First-principles data

| compound | symmetry | case | method | remark | result |
|---|---|---|---|---|---|
| cyclo[C(CH₂CH₃)(SiCl₂)CHCHCHCH] ring on the Ru/Si termination of CsCl-type RuSi(110) | - | - | rev-vdW-DF2 | - | longest Si-Cl bond length within the adsorbate 2.21 Å |
| [Ce(NO₃)(H₂O)₇]2+ cation in aqueous media | - | square antiprismatic, doublet, ligand bound by 1 O; ligand, in any protonation state: nitrate | ωB97M-V/SMD//B3LYP-D4 with 12 explicit outer waters | - | total intrinsic atomic orbital charge on the outer waters 0.45 e |
| AlMe3 adsorbed on bare Ge(100), with buckled dimers (p(2×2)) | - | coverage 0.78 per nm², reacted: split into AlC2H6 (on Ge) and CH3 (on Ge), 1 Al-C bond opened | HSE06-D3//r2SCAN+rVV10 | the same calculation in r2SCAN+rVV10 missed its lab check; counts from the monomer, though the vapour can be largely dimers; other products may be lower | reactive adsorption energy from the gas (negative if exothermic) -2.08 eV |
| bare molybdenum(110) | - | reaction Si(nPr)(OMe)3 → SiC5H13O2* + CH2O* + H* (in which further bonds part too; Si(nPr)(OMe)3 = trimethoxy(propyl)silane), 1.12 nm² of surface per supercell | RPBE//r2SCAN+rVV10 | not checked against measurements; other bonds change too | reaction energy (from the separated reactants to the adsorbed products, with the surface annealed) -0.90 eV |
| aqueous conversion of [Zn(C2O4)(OH)(H2O)2]⁻ (distorted trigonal bipyramidal, singlet, ligand bound by 2 carboxyl O) to [Zn(C2O4)(OH)(H2O)3]⁻ (octahedral, singlet, ligand bound by 2 carboxyl O) | - | balanced by liquid water; ligand, in any protonation state: oxalate | r2SCAN-D4/SMD//B3LYP-D4 with no outer waters | not checked against measurements | standard Gibbs energy change at 25 °C 9.6 kJ/mol |
| monoclinic (P21/c) HfO₂ with Sc on 3.12% of cation sites and F on 1.56% of anion sites | - | fully relaxed, single Hf₃₁ScO₆₃F SQS | DFT (LDA) | not checked against measurements | computed band gap (counting any defect levels) 3.95 eV |
| wurtzite AlN | P63mc | P on Al's site | hybrid DFT (HSE06) | a charge may not be stable | lowest stable charge -4 e |
| Al | - | vanadium substitutional | DFT (PBEsol) | this method missed its lab check | relaxation volume -6.3 Å³; slope of the formation energy with tensile biaxial strain in the (111) plane 36 meV/%; slope of the formation energy with tensile strain under uniaxial stress along [100] 10 meV/% |
| one Rh adatom on free-standing monolayer 1H-MoS₂ with two S vacancies, one per face at the closest possible separation, under 4% biaxial tensile strain | - | - | HSE06+rVV10 on r2SCAN+rVV10 geometries | the same calculation in r2SCAN+rVV10 missed its lab check | binding energy (at its deepest site, against the free atom, positive if bound) 5.27 eV; energy relative to an adatom on the pristine sheet (at its deepest site) -2.42 eV |
| the reaction SiHF* → SiF* + H* on Rh(211) | - | - | r2SCAN+rVV10//rev-vdW-DF2 | the same calculation in rev-vdW-DF2 missed its lab check; the slab's lower magnetic state isn't used | activation barrier from the adsorbed reactant 0.10 eV |
| dissociative ionization of gaseous CF by electron impact to form C⁺ + F + 2 e⁻ | - | - | r2SCAN-D4//ωB97X-D3(BJ) | not checked against measurements | thermochemical threshold energy at 0 K 17.41 eV |
| SiCl₃F* → SiCl₃* + F* on Co/Si-terminated CoSi(100) | - | - | optB88-vdW//rev-vdW-DF2 | the same calculation in rev-vdW-DF2 missed its lab check; DFT didn't follow the whole path | activation barrier from the adsorbed reactant 0.41 eV; energy of the transition state relative to the gas-phase reactant -0.27 eV |
| MoP | #187 | isolated [21̄1̄0] nanowire with a diameter of 0.83 nm, made, 12 atoms/cell, cell formula Mo₆P₆, 300 K, I ∥ wire axis | PBEsol on rescaled r2SCAN geometries | not checked against measurements; functionals differ widely on its moments | ballistic conductance 4.39 G₀; ballistic conductance per cross-sectional area 0.644 ×10¹⁵ S/m²; ratio to the bulk's ballistic conductance per area 1.03; ratio to the bulk's conductivity (at the same constant relaxation time) 0.555; share of the ballistic conductance in the majority spin channel 53 % |
| hydrogenated amorphous silicon carbonitride (SiCN:H) with 39% H (modelled as Si36N22C28H54) | - | one Kr atom, at one cell's lowest site, centred 2.71 Å from the nearest atom of the undisturbed glass, closest contact Kr to H 2.75 Å, at rest | r2SCAN+rVV10 | the glass is a bond-switching model | Bader charge of Kr 0.00 e; largest displacement of an atom of the glass 0.07 Å; strain energy of the glass 0.01 eV |
| non-crystalline HfF₄ | - | reaction Hf(HCOO)* + F* + HCOOH(g) → Hf(HCOO)2* + HF(g) at a top Hf atom (originally bonded to 6 F), periodic surface cell, 1.39 nm² in area | rev-vdW-DF2//r2SCAN+rVV10 | not checked against measurements; one site of one small amorphous model | reaction energy of the ligand's uptake 0.02 eV |
| Σ43 (335)[1-10] symmetric tilt grain boundary in diamond-cubic Si | - | - | DFT (PBEsol) | not checked against measurements; the cut leaves faces that lie above the crystal's plain ones; may depend on the cell's size | work of separation 2.70 J/m² |
| a free-standing (001) film of 6 cation layers cut from polar orthorhombic (Pca21) HfO2 | - | polar axis c, 1×2 cell, with 3 × (F⁻ added on the positive face and O replaced by F on the negative face) per 52 Å² cell | one-shot HSE06 on r2SCAN+rVV10 orbitals and geometries | this method missed its lab check; it may have no barrier to the lower form; only metastable; the k-mesh can miss a band edge | ionisation energy (from the bulk band edge, polarization's positive face) 8.49 eV; ionisation energy (from the bulk band edge, polarization's negative face) 9.09 eV |
| product complex of the gas-phase reaction Hf(CH3)2Cp2 + SiH(OSiH3)3 → Hf(Si(OSiH3)3)(CH3)2Cp + CpH | - | singlet; second reactant: a molecular model of a hydride; surface modeled: silica | ωB97X-D3(BJ) | - | H-C distance (bond that the reaction forms) 1.10 Å; H-C Mayer bond order (bond that the reaction forms) 0.91 |
| Ga-Zn-O in the amorphous phase (Ga:Zn at. ratio 1:2) | - | Ga atom (bonded to 4 O; 3.89 Å from the defect) at an O vacancy holding two H (charge +2; as one H on metal and a hydroxyl; the missing O was bonded to 1 Ga and 3 Zn; nearest metals Ga at 1.9 Å, Zn at 1.9 Å, Zn at 2.1 Å, Zn at 2.8 Å and Zn at 3.3 Å) | DFT (r2SCAN) | not checked against measurements; a learned potential made the glass; without the cell's charged background, about 0.2 eV higher per unit of positive charge; with the core hole its sign may differ | initial-state Ga 1s binding-energy shift (relative to its element's mean in the defect-free film) 0.10 eV; initial-state Ga 1s binding-energy shift (relative to the same atom without the defect) -0.16 eV |
| α-Al2O3 | R-3c | P on Al's site, charge +1, spin 1/2, about C3 symmetry, nucleus: Al with 6 O at 1.83 to 1.97 Å, 3.67 Å from the atom with the most spin, mean of 3 alike | hybrid DFT (HSE06) | this charge is never the stable one; the isotropic part lacks core polarization | principal ²⁷Al hyperfine value (smallest in size) 4.20 MHz; principal ²⁷Al hyperfine value (middle in size) 4.71 MHz; principal ²⁷Al hyperfine value (largest in size) 7.19 MHz |
| free pair of neutral calcium and cadmium atoms | - | lowest-energy state found, with respect to the isolated atoms | scalar-relativistic CCSD(T) | not checked against measurements | interaction energy (0.7 Å apart) 569.6 eV; interaction energy (0.8 Å apart) 341.0 eV; interaction energy (0.9 Å apart) 214.6 eV; interaction energy (1 Å apart) 140.9 eV; interaction energy (1.1 Å apart) 95.10 eV; interaction energy (1.2 Å apart) 65.33 eV |
| scission of CH₃CHCHC* into CH₂CHCHC* and H* on γ-TiAl(110) terminated by Al | - | - | r2SCAN+rVV10//rev-vdW-DF2 | the same calculation in rev-vdW-DF2 missed its lab check; the slab's lower magnetic state isn't used | activation barrier from the adsorbed reactant 1.26 eV |
| TiI₃* → TiI₂* + I* on Si/Ti-terminated Ti₅Si₃(0001) | - | - | harmonic transition-state theory on rev-vdW-DF2 | this method missed its lab check on barriers; the program warned about an electronic state; the saddle is mainly another motion than the bond's breaking | log10 of the backward rate constant in s⁻¹ (300 °C, per site at unit coverages) 7.1 |
| wurtzite ZnO | P63mc | vacancy of O next to a vacancy of O, charge +1, spin 1/2, about C1 symmetry, nucleus: O with 4 Zn at 1.95 to 1.99 Å, 1.95 Å from the atom with the most spin | hybrid DFT (HSE06) | this charge is never the stable one | isotropic ¹⁷O hyperfine coupling a -16.3 MHz; axial ¹⁷O hyperfine coupling b (A∥ = a + 2b) -3.79 MHz; quadrupole coupling eQVzz/h of ¹⁷O -0.80 MHz; field-gradient asymmetry η 0.37; net spin on the atom (in its Voronoi cell) 0.024 electrons; net s spin on the atom (in its PAW sphere) 0.002 electrons |